First-principles data

Sr3La2PuN6 (C2/m); r2SCAN; average Bader volume of Sr 18.1 Å^3; average Bader volume of La 19.9 Å^3; average Bader volume of Pu 15.5 Å^3; average Bader volume of N 17.0 Å^3
Co4Ni (I4/m); r2SCAN; on-site magnetic moment m_Co 1.97 μ_B; on-site magnetic moment m_Ni 0.73 μ_B
Ag2MnGaSe4 (I-4); r2SCAN+rVV10 (remark: metallic, and in good metals electrons carry most of the heat); ratio of bulk to shear moduli (K/G) 6.01; P-wave velocity V_P 3.59 km s⁻¹; v_t 1.33 km s⁻¹; mean sound velocity v_m 1.50 km s⁻¹; Debye temperature 154 K; minimum phonon thermal conductivity 0.41 W m-1 K-1
Sc4CoRh2Au (R-3m); r2SCAN; net magnetization 0.0 μB/atom
Sc5Ni4Ag (P4/mmm); r2SCAN; worst-axis ρ_0λ 8.32 ×10⁻¹⁶ Ω m²
TlHgPF6 (Cm); HSE06; calculated minimum direct band gap 3.95 eV; calculated E_g^SOC 2.49 eV; calculated direct band gap with SOC 3.39 eV
BaCaSn (P4/nmm); r2SCAN; electron band mass 0.22 m_0
HgIn2ZrBr6 (R3); r2SCAN+rVV10; formation energy -1.0 eV atom⁻¹